Simulation summary

| Compound | Symmetry | Case | Theory | Remark | Surface energy [J/m2] |
|---|---|---|---|---|---|
| Co₃Al₄ | R3m | (112̄0) facet, d_slab = 4.1 Å | HSE06 | doubtful: it includes the strain energy of another functional's geometry | 1.45 |
| Pd₃CuIn₂ | P4/mmm | (110) facet, d_slab = 9.2 Å | PET-MAD-S 1.6 (machine-learned potential) | - | 1.00 |
| MgCu2SiSe4 | I-42m | (100) surface, 8.5 Å film | GAM | doubtful: it includes the strain energy of another functional's geometry | 0.66 |
| Pt₂Ni₃Al₅ | P2/m | (110) facet, d_slab = 10.9 Å | mBEEF | doubtful: it includes the strain energy of another functional's geometry | 2.00 |
| D022 MoNi₃ | - | (100) facet, d_slab = 7.1 Å | HSE06 | doubtful: it includes the strain energy of another functional's geometry | 2.70 |
| KTe | P6₃/mmc | (112̄0) facet, d_slab = 8.3 Å | PBEsol | - | 0.26 |
| Ta2W2Mo | R-3m | (0001) surface, 13.7 Å film | MACE-MPA-0 (machine-learned potential) | - | 3.54 |
| RhAl₃S₆ | R3̄ | (112̄0) facet, d_slab = 9.0 Å | r2SCAN+D3(BJ)-ATM | - | 0.87 |